Calculated properties

Formula & Symmetry & System & Method & Remark & m$_{e}$* [mₑ] \\
\hline
Al$_{6}$N$_{5}$P & #157 & - & LAK & - & 0.33 \\
Ca$_{4}$TeSe$_{3}$ & #166 & - & r2SCAN+D3(BJ)-ATM+SOC & - & 0.38 \\
FeRbF$_{6}$ & #166 & - & GGA-PBEsol & doubtful & 5.63 \\
In4Al2AsP5 & P3m1 & - & GGA-PBEsol & - & 0.08 \\
RbKSb2S4 & C2, monoclinic & - & GGA-PBEsol & - & 0.50 \\
HfSe$_{2}$BrCl & #1 & - & rVV10 & - & 1.08 \\
In$_{2}$CdGeN$_{4}$ & #121 & - & r²SCAN & - & 0.06 \\
PbAg$_{2}$Se$_{2}$O$_{8}$ & #166 & - & r2SCAN-L & - & 0.52 \\
Na$_{2}$Rb$_{2}$SeTe & #99 & - & LDA & - & 0.21 \\
rock-salt CsF & Fm-3m & - & r²SCAN & - & 0.42 \\
VBiO5 & C2/c & - & LDA+U & - & 1.57 \\
Ga3Al3P4Bi2 & Pmm2 & - & TASK & doubtful & 0.21 \\
AlVO4 & P2/c & - & r²SCAN & - & 2.01 \\
AlGa$_{2}$InAsSb$_{3}$ & #8 & - & GGA-PBEsol & doubtful: the gap is so narrow that the bands may be inverted & 0.02 \\
Al$_{4}$HgSb$_{4}$S & #160 & - & TASK & - & 0.20 \\
Cd$_{2}$Pb$_{2}$SSe$_{3}$ & #6 & - & HSE06 & doubtful & 0.21 \\
B$_{5}$NAs$_{4}$ & #44 & - & HSE06 & - & 0.34 \\
Be$_{2}$Na$_{2}$SbAs & #187 & 1 + 1 superlattice & LDA & - & 0.44 \\
Pb5S2Se3 & Immm & - & LDA & doubtful: the gap is so narrow that the bands may be inverted & 0.11 \\
Zn$_{5}$HgCdSe$_{7}$ & #160 & - & r²SCAN & - & 0.10 \\
Cd$_{5}$SrO$_{6}$ & #12 & - & GGA-PBEsol & - & 0.19 \\
PtNaPO$_{4}$ & #140 & - & GGA-PBEsol & doubtful & 2.05 \\
AlLaSeS & #6 & - & r²SCAN & - & 0.57 \\
Na2ScAsS4 & P2/m, monoclinic & - & GGA-PBEsol & - & 0.28 \\